Task: estimate the PBE0-D3(BJ)//ωB97X-D3(BJ) result for the homogeneous gas reaction in which Ni(PF$_{3}$)$_{3}$ oxidatively adds NH$_{3}$ to afford NiH(NH$_{2}$)(PF$_{3}$)$_{3}$ (remark: the same calculation in ωB97M-V missed its lab check on activation energies).
Answer: H(TS) − H(separated reactants) at 298 K on the triplet (S = 1) surface 249.4 kJ mol⁻¹

Q: What does PW6B95-D3(BJ)//ωB97X-D3(BJ) give for the gas-phase reaction MoCl5 + B(OH)(OSiH3)2 → Mo(OB(OSiH3)2)Cl4 + HCl (second reactant: a molecular model of boron's hydroxyl; surface modeled: silica) (remark: not checked against measurements)?
A: The activation enthalpy at 298 K relative to the separated reactants on the doublet surface is 25.2 kJ mol⁻¹.

Q: What does ωB97M-V//PBE0-D3(BJ) give for the gas-phase reaction BiH2(NHMe) → BiH3 + HN=CH2 (remark: not checked against measurements)?
A: The ΔH‡ (298 K), one step is 283.4 kJ mol⁻¹, the G$_{TS}$ − G$_{reactants}$ at 298 K and 1 bar, single step is 285 kJ mol⁻¹, the G$_{TS}$ − G$_{reactants}$ at 500 K and 1 bar, single step is 286 kJ mol⁻¹ and the G$_{TS}$ − G$_{reactants}$ at 700 K and 1 bar, single step is 286 kJ mol⁻¹.

Q: What does ωB97M-V//ωB97X-D3(BJ) give for the gas-phase reaction WO$_{2}$Cl$_{2}$ + CH$_{3}$OH → WO$_{2}$(CH$_{3}$O)Cl + HCl (remark: this method missed its lab check on activation energies)?
A: The enthalpy of activation at 298 K (singlet pathway, from separated reactants) is 18.3 kJ mol⁻¹.

Q: What does PW6B95-D3(BJ)//ωB97X-D3(BJ) give for the gas-phase reaction SiCl(CH3)3 + Si(OSiH3)3 → Si(CH3)3 + SiCl(OSiH3)3 (second reactant: a molecular model of an E′ centre, which is a threefold Si with an unpaired electron; surface modeled: silica) (remark: not checked against measurements)?
A: The activation enthalpy at 298 K relative to the separated reactants on the doublet surface is 44.5 kJ mol⁻¹.

Q: What does PW6B95-D3(BJ)//ωB97X-D3(BJ) give for the gas-phase reaction Si(CH3)3(OCH3) + Si(CH3)(OSiH3)3 → Si(CH3)4 + Si(OCH3)(OSiH3)3 (second reactant: a molecular model of a methyl; surface modeled: a low-k organosilicate) (remark: not checked against measurements)?
A: The enthalpy of activation at 298 K (singlet pathway, from separated reactants) is 213.7 kJ mol⁻¹.

Q: What does r2SCAN-D4//PBE0-D3(BJ) give for the gas-phase reaction GaH2(CF3) → GaH + CHF3 (remark: not checked against measurements)?
A: The ΔH‡ (298 K), one step is 223.1 kJ mol⁻¹.

Task: estimate the r2SCAN-D4//PBE0-D3(BJ) result for the gas-phase reaction Sn(NEtMe)4 + HF → SnF(NEtMe)3 + HNEtMe (remark: not checked against measurements; the reactants first form a complex; the barrier from the reactants' complex may be much higher).
Answer: single-step enthalpy barrier at 298 K from separated reactants -69.5 kJ mol⁻¹

Q: What does r2SCAN-D4//PBE0-D3(BJ) give for the gas-phase reaction WHBr3 → WBr2 + HBr (remark: not checked against measurements; the products need a change of spin)?
A: The ΔH‡ (298 K), one step is 314.3 kJ mol⁻¹.

Task: estimate the ωB97M-V//ωB97X-D3(BJ) result for the gas-phase reaction Hf(CH3O)3Cp + cyclo[NHSiH2NHSiH2] → Hf(cyclo[NSiH2NHSiH2])(CH3O)2Cp + CH3OH (second reactant: a molecular model of a silazane ring of two Si; surface modeled: silicon nitride) (remark: not checked against measurements; the saddle lies below the separated products; a structure keeps a stray imaginary mode).
Answer: enthalpy of activation at 298 K (singlet pathway, from separated reactants) 33.3 kJ mol⁻¹

Task: estimate the RPBE//PBE0-D3(BJ) result for the gas-phase reaction Al(EtCp)I2 → AlHI2 + cyclo[C(CHCH3)CHCHCHCH] (remark: the same calculation in ωB97M-V missed its lab check on main-group barriers; a bond opens before this saddle, over an unknown barrier).
Answer: enthalpy of activation at 298 K for a single step 153.1 kJ mol⁻¹

Q: What does PBE0-D3(BJ) give for the gas-phase reaction AlMeCl2 + HF → AlFCl2 + CH4 (remark: not checked against measurements; the reactants first form a complex; the barrier from the reactants' complex may be much higher)?
A: The single-step enthalpy barrier at 298 K from separated reactants is -23.2 kJ mol⁻¹ and the single-step activation entropy from isolated reactants at T = 298 K, p = 1 bar is -144 J/(mol K).

Q: What does PBE0-D3(BJ)//ωB97X-D3(BJ) give for the vapor-phase ligand metathesis of MoF$_{6}$ with SiH(CH$_{3}$)$_{3}$ giving MoHF$_{5}$ and SiF(CH$_{3}$)$_{3}$ (remark: not checked against measurements; part of the path wasn't followed, so the barrier may be higher)?
A: The enthalpy of activation at 298 K (singlet pathway, from separated reactants) is 55.0 kJ mol⁻¹.

Task: estimate the r2SCAN-D4//PBE0-D3(BJ) result for the gas-phase reaction WCl6 + H2O → WCl5(OH) + HCl (remark: not checked against measurements; the barrier from the reactants' complex may be much higher).
Answer: single-step enthalpy barrier at 298 K from separated reactants 79.6 kJ mol⁻¹

Q: What does ωB97M-V//ωB97X-D3(BJ) give for the gas-phase reaction Al(CH3)3 + cyclo[OSiH2OSiH2OSiH2OSiH2] → Al(OSiH2OSiH2OSiH2OSiH2CH3)(CH3)2 (second reactant: a molecular model of a siloxane ring of four Si; surface modeled: silica) (remark: not checked against measurements)?
A: The enthalpy of activation at 298 K (singlet pathway, from separated reactants) is 19.3 kJ mol⁻¹.

Q: What does r2SCAN-D4//PBE0-D3(BJ) give for the gas-phase reaction Rh(acac)(chd) + H2 → RhH(chd) + Hacac (acac: acetylacetonato, chd: 1,3-cyclohexadiene) (remark: not checked against measurements; the saddle lies below the separated products; oxidative addition wasn't searched)?
A: The single-step enthalpy barrier at 298 K from separated reactants is 96.9 kJ mol⁻¹.

Task: estimate the r2SCAN-D4//PBE0-D3(BJ) result for the gas-phase reaction Ge(OiPr)4 + HF → GeF(OiPr)3 + iPrOH (remark: not checked against measurements; the barrier from the reactants' complex may be much higher).
Answer: single-step enthalpy barrier at 298 K from separated reactants 8.5 kJ mol⁻¹

Q: What does PW6B95-D3(BJ)//ωB97X-D3(BJ) give for the gas-phase abstraction Al(C2H5)3 + OH → Al(C2H4)(C2H5)2 + H2O (remark: the same calculation in ωB97M-V missed its lab check on activation energies; the saddle lies below the separated products)?
A: The activation enthalpy at 298 K relative to the separated reactants on the doublet surface is -176.0 kJ mol⁻¹.

Q: What does PBE0-D3(BJ) give for the gas-phase reaction In(tBu)Cl2 → InHCl2 + Me2C=CH2 (remark: not checked against measurements)?
A: The ΔH‡ (298 K), one step is 206.9 kJ mol⁻¹ and the entropy of activation at 298 K and 1 bar (one step) is -15 J/(mol K).

Q: What does ωB97M-V//PBE0-D3(BJ) give for the gas-phase reaction ZnCl(OMe) → ZnHCl + HCHO (remark: not checked against measurements)?
A: The ΔH‡ (298 K), one step is 155.0 kJ mol⁻¹, the G$_{TS}$ − G$_{reactants}$ at 298 K and 1 bar, single step is 158 kJ mol⁻¹, the G$_{TS}$ − G$_{reactants}$ at 500 K and 1 bar, single step is 159 kJ mol⁻¹ and the G$_{TS}$ − G$_{reactants}$ at 700 K and 1 bar, single step is 160 kJ mol⁻¹.

Task: estimate the ωB97M-V//ωB97X-D3(BJ) result for the gas-phase protolysis SiH3N(CH3)2 + HCOOH → SiH2(N(CH3)2)(OCHO) + H2 (remark: this method missed its lab check on activation energies).
Answer: enthalpy of activation at 298 K (singlet pathway, from separated reactants) 82.7 kJ mol⁻¹

Task: estimate the PBE0-D3(BJ)//ωB97X-D3(BJ) result for the gas-phase reaction RuO4 + SiH(OSiH3)3 → RuH(O)3(OSi(OSiH3)3) (second reactant: a molecular model of a hydride; surface modeled: silica) (remark: not checked against measurements).
Answer: enthalpy of activation at 298 K (singlet pathway, from separated reactants) 116.4 kJ mol⁻¹

Task: estimate the ωB97M(2)//PBE0-D3(BJ) result for the gas-phase reaction BHI2 → BI + HI (remark: the same calculation in ωB97M-V missed its lab check on main-group barriers; the saddle lies below the separated products).
Answer: enthalpy of activation at 298 K for a single step 338.5 kJ mol⁻¹

Q: What does PBE0-D3(BJ) give for the gas-phase reaction Zn(NEt2)2 + NH3 → Zn(NH2)(NEt2) + HNEt2 (remark: not checked against measurements; the saddle lies below the separated products; the barrier from the reactants' complex may be much higher)?
A: The single-step enthalpy barrier at 298 K from separated reactants is -0.2 kJ mol⁻¹ and the single-step activation entropy from isolated reactants at T = 298 K, p = 1 bar is -158 J/(mol K).

Q: What does PBE0-D3(BJ)//ωB97X-D3(BJ) give for the gas-phase ligand exchange MoCl5 + Si2H6 → MoHCl4 + SiH3SiH2Cl (remark: not checked against measurements)?
A: The activation enthalpy at 298 K relative to the separated reactants on the doublet surface is 39.5 kJ mol⁻¹.

Task: estimate the CCSD(T)//PBE0-D3(BJ) result for the gas-phase reaction SbH2(NEtMe) → SbH3 + MeN=CHMe (remark: not checked against measurements).
Answer: ΔH‡ (298 K), one step 263.3 kJ mol⁻¹

Q: What does r2SCAN-D4//PBE0-D3(BJ) give for the gas-phase reaction HMe-amd → CH3NC(CH3)NCH2 + H2 (HMe-amd: N,N'-dimethylacetamidine) (remark: the same calculation in ωB97M-V missed its lab check on main-group barriers)?
A: The enthalpy of activation at 298 K for a single step is 290.4 kJ mol⁻¹.

Q: What does PBE0-D3(BJ) give for the gas-phase reaction Si(nBu)(NMe2)3 → SiH(NMe2)3 + C4H8 (C4H8: 1-butene) (remark: not checked against measurements)?
A: The ΔH‡ (298 K), one step is 330.3 kJ mol⁻¹ and the entropy of activation at 298 K and 1 bar (one step) is -23 J/(mol K).

Q: What does r2SCAN-D4//ωB97X-D3(BJ) give for the vapor-phase ligand metathesis of SiH$_{3}$N(CH$_{3}$)$_{2}$ with SiCl$_{4}$ giving SiH$_{2}$ClN(CH$_{3}$)$_{2}$ and SiHCl$_{3}$ (remark: not checked against measurements)?
A: The enthalpy of activation at 298 K (singlet pathway, from separated reactants) is 127.2 kJ mol⁻¹.

Q: What does ωB97M-V//PBE0-D3(BJ) give for the gas-phase reaction Rh(OAc)3 + H2 → RhH(OAc)2 + AcOH (remark: not checked against measurements; oxidative addition wasn't searched)?
A: The single-step enthalpy barrier at 298 K from separated reactants is 70.9 kJ mol⁻¹, the Δ‡G (one step, 298 K, 1 bar, from separated reactants) is 101 kJ mol⁻¹, the Δ‡G (one step, 500 K, 1 bar, from separated reactants) is 123 kJ mol⁻¹ and the Δ‡G (one step, 700 K, 1 bar, from separated reactants) is 145 kJ mol⁻¹.

Q: What does r2SCAN-D4//ωB97X-D3(BJ) give for the gas-phase reaction Ru(C2H5)Cp(CO)2 + cyclo[OSiH2OSiH2OSiH2OSiH2] → Ru(OSiH2OSiH2OSiH2OSiH2CH2CH3)Cp(CO)2 (second reactant: a molecular model of a siloxane ring of four Si; surface modeled: silica) (remark: not checked against measurements; part of the path wasn't followed, so the barrier may be higher)?
A: The enthalpy of activation at 298 K (singlet pathway, from separated reactants) is 243.8 kJ mol⁻¹.

Task: estimate the PW6B95-D3(BJ)//ωB97X-D3(BJ) result for the gas-phase silylation Nb((CH3)3CN)(N(CH3)2)3 + SiH4 → Nb((CH3)3CN)(N(CH3)2)2(SiH3) + HN(CH3)2 (remark: not checked against measurements).
Answer: enthalpy of activation at 298 K (singlet pathway, from separated reactants) 114.2 kJ mol⁻¹